Crystal & Symmetry & System & observed & Method & Result \\
\hline
MnB4 & Immm & (110) face & - & r2SCAN & specific surface energy 2.1 J/m2 \\
CuKO2 & Cmcm & temperature: 300 & - & Boltzmann equation in the hybrid HSE06 & direction-averaged lattice thermal conductivity κ_lat at 300 K from the HSE06 phonon BTE 6.53 W/(m K); κL along the lowest-κL direction (HSE06, 300 K) 1.82 W/(m K); κL,max/κL,min (HSE06, 300 K) 8.2; HSE06 average phonon linewidth-to-frequency ratio at 300 K 2.7 %; wave-like tunneling fraction of κL at 300 K from the Boltzmann transport equation with HSE06 4.74 % \\
LiFe2GaRh2O8 & P43212 & (100) surface & - & r²SCAN+U & ionization potential (IP) 5.1 eV \\
Ba4Sr4PbFe4Sn2O16Cl6 & P-4m2 & - & - & r²SCAN+U & bulk elastic modulus 61 GPa \\
ordered Ba0.5Sr1.5ScGaO5 & Ama2 & - & - & a fit to the RPA's screening (on r²SCAN's bands) & range-separation parameter 1.35 Å⁻¹ \\
Ga2SbAs & Pna21 & - & GaAs0.5Sb0.5 (alloy, F-43m): band gap 0.81 eV & r²SCAN+rVV10 & calculated VBM–CBM gap 0.7 eV \\
Os5Zr4Sc & C2/m & (11-2) face & - & r2SCAN & specific surface energy 2.7 J/m2 \\
Sr4O3 & R-3m & spin-orbit: if heavy & - & r2SCAN & r2SCAN square-wire resistivity ρ (w = 8 nm, T = 300 K, any SOC correction included) 70.8 μΩ cm \\
Be2PN3 & Pnma & - & - & r2SCAN & atomic volume 8 Å³/atom \\
W6AlO15F6 & R-3 & - & - & r2SCAN & width of the transparency window above the lowest plasmon 1.35 eV; hyperbolic window width ΔE 0.27 eV; metric chroma (C*) 59; CIELAB lightness 49; colour coordinate a* 44; b* value 40 \\
VBO4 & I-4 & - & - & r2SCAN & mass per unit volume 2.48 g/cm3; ΔE vs. competing phases 17 meV atom⁻¹; atomization energy per atom 6.19 eV/atom \\
TaW3 & Immm & (112) surface & - & r2SCAN & electron work function 4.8 eV \\
In4Se3 & Pnnm & temperature: 600, bands: hse06, carriers: holes, doping: 19 & - & strained cells' stresses (r²SCAN) & longitudinal modulus M passed to AMSET 50 GPa \\
CdSiAs2 & P-42c & - & CdSiAs2 (I-42d): formation enthalpy -74.5 kJ/mol & r²SCAN+rVV10 & heat of formation -0.1 eV/atom \\
Sc2TlC & R-3m & - & - & r2SCAN & surface energy for the energetically favored orientation and termination 0.91 J/m2; work function of the most stable termination of the lowest-energy surface 4.56 eV \\
ordered Mg0.2Zn0.8S & I-4 & (100) face & - & r2SCAN & specific surface energy 0.7 J/m2 \\
Al2MgSiP4 & I-42m & temperature: 300 & - & Boltzmann equation in PET-MAD, on a structure that the potential relaxed and DFT didn't & relative coherence contribution to the lattice thermal conductivity at 300 K (BTE, machine-learned potential) 0.42 %; fractional four-phonon scattering rate Γ4/Γ_tot of heat-carrying phonons at 300 K from the Boltzmann transport equation (BTE) using an ML interatomic potential 6.4 %; cutoff MFP giving half of the total lattice thermal conductivity at 300 K by the BTE with a machine-learned force field 227.0 nm; aa component of the lattice thermal conductivity tensor at 300 K (phonon Boltzmann equation, ML interatomic potential) 46.54 W/(m K); κph,b (300 K, MLIP + BTE) 46.54 W/(m K); lattice contribution to the c-axis thermal conductivity at 300 K from Boltzmann transport theory with a machine learning potential (MLP) 44.53 W/(m K) \\
Ta3CuO8 & P-62m & - & - & r²SCANh & calculated VBM–CBM gap 2.0 eV \\
Cu5LiRb2Se6 & P-4m2 & - & - & r²SCAN, from the optical spectrum & plasma frequency ωp of the free electrons 2.47 eV \\
Gd2O3 & Pnma & - & Gd2O3 (cubic C-type, Ia-3): bulk modulus 188 GPa (pressure derivative fixed at 4) & r2SCAN & bulk elastic modulus 144 GPa \\
Zn2Ni3O8 & P4332 & temperature: 300 & - & r²SCAN+U & lattice thermal conductivity along the most conductive direction at 300 K (BTE, r2SCAN+U) 10.02 W/(m K); κl,avg (300 K, isotopically pure, BTE, r²SCAN+U) 10.14 W/(m K); four-phonon scattering fraction for heat-carrying modes at 300 K from the Boltzmann transport equation with r2SCAN+U 4.8 %; MFP above which phonons contribute half of κL at 300 K from the Boltzmann transport equation with r²SCAN+U 124.9 nm; a-axis lattice thermal conductivity κ_lat at 300 K (r2SCAN+U, phonon BTE) 10.02 W/(m K); lattice thermal conductivity along the b axis at 300 K (BTE, r2SCAN+U) 10.02 W/(m K) \\
Hf4Ta5C6 & Cm & - & - & r2SCAN & atomic volume 14 Å³/atom \\
RhTaGe & F-43m & - & - & r²SCAN+rVV10 & atomic volume 17 Å³/atom \\
Y2O2S & Immm & - & - & HSE06 & calculated Eg (direct) 4.48 eV \\